Simulation summary

## NaNiO2 (space group P21/c)
PBEsol results
lowest zone-centre optic mode frequency (negative when imaginary): 143.5 cm⁻¹

## HZnOF (space group Pnma)
SevenNet-l3i5 (machine-learned potential) results
lowest zone-centre optic mode frequency (negative when imaginary): 65.20 cm⁻¹

## HgCd3S3Se (space group R3m)
HSE06 results
lowest zone-centre optic mode frequency (negative when imaginary): 25.50 cm⁻¹

## PbSi3Ge4 (space group R3m), (0001) plane strained biaxially by -1.5%
r2SCAN results
lowest zone-centre optic mode frequency (negative when imaginary): 33.67 cm⁻¹

## Cd2AsI (space group I-42d), at 1 GPa
HSE06 results
lowest zone-centre optic mode frequency (negative when imaginary): 27.41 cm⁻¹

## K3AuO2 (space group Ibam), cell parameters taken from K3AgO2
PBEsol results
lowest zone-centre optic mode frequency (negative when imaginary): 45.98 cm⁻¹

## BeO2 (space group Pa-3)
r²SCAN+D3(BJ)-ATM results
lowest zone-centre optic mode frequency (negative when imaginary): 361.1 cm⁻¹
relative permittivity εr (electronic contribution, averaged over directions): 3.522
n∞ (orientational average): 1.877
Δn (ne − no): 0.000

## ThNF (space group R-3m), (0001) plane strained biaxially by +1.5%
r2SCAN results
lowest zone-centre optic mode frequency (negative when imaginary): 97.32 cm⁻¹

## Zn8SeTe7 (space group P3m1)
Stillinger-Weber (force field) results
lowest zone-centre optic mode frequency (negative when imaginary): 22.28 cm⁻¹

## PtSe2 (space group R-3m), at 0.5 GPa
r²SCAN+D3(BJ) results
lowest zone-centre optic mode frequency (negative when imaginary): 178.7 cm⁻¹

## Y6InBiO2 (space group Fm-3m)
PBEsol results
lowest zone-centre optic mode frequency (negative when imaginary): 69.11 cm⁻¹

## TiNb4 (space group C2/m)
HSEsol results
lowest zone-centre optic mode frequency (negative when imaginary): 78.34 cm⁻¹

## MgCdGe2As4 (space group I-4), +2% uniaxial strain along [100], other dimensions held
HSE06 results
lowest zone-centre optic mode frequency (negative when imaginary): 61.67 cm⁻¹

## In3Ga3N5As (space group P3m1)
PBEsol results
lowest zone-centre optic mode frequency (negative when imaginary): 17.83 cm⁻¹

## Ca2Zr3O8 (space group C2/m)
PBEsol results
lowest zone-centre optic mode frequency (negative when imaginary): 107.1 cm⁻¹
relative permittivity εr (electronic contribution, averaged over directions): 4.044
n∞ (orientational average): 2.011

## MgPtCuGa (space group F-43m)
HSE06 results
lowest zone-centre optic mode frequency (negative when imaginary): 92.62 cm⁻¹

## Ba2CN2Br2 (space group C2/m), (001) plane strained biaxially by -1.5%
r2SCAN results
lowest zone-centre optic mode frequency (negative when imaginary): 60.31 cm⁻¹
relative permittivity εr (electronic contribution, averaged over directions): 3.192
n∞ (orientational average): 1.787

## FePdCu2 (space group P4mm), uniaxially strained by +1% along [100]
PBEsol results
lowest zone-centre optic mode frequency (negative when imaginary): 123.8 cm⁻¹

## Cd2SeTe (space group P3m1)
r2SCAN results
lowest zone-centre optic mode frequency (negative when imaginary): 24.18 cm⁻¹

## LaScGa2 (space group P4/mmm), uniaxially strained by -0.5% along [001]
HSE06 results
lowest zone-centre optic mode frequency (negative when imaginary): 86.16 cm⁻¹

## K5AuO2Se (space group P4/mmm)
MACE-MPA-0+D3(BJ) (machine-learned potential) results
lowest zone-centre optic mode frequency (negative when imaginary): 64.01 cm⁻¹

## TiSi2-type TiGe2, (001) plane strained biaxially by -1%
PET-MAD-S 1.6 (machine-learned potential) results
lowest zone-centre optic mode frequency (negative when imaginary): 81.20 cm⁻¹

## Sc6BiAs2Se3 (space group C2/m)
PBEsol results
lowest zone-centre optic mode frequency (negative when imaginary): 58.11 cm⁻¹

## KLuO2 (space group P6_3/mmc)
r2SCAN results
lowest zone-centre optic mode frequency (negative when imaginary): 42.34 cm⁻¹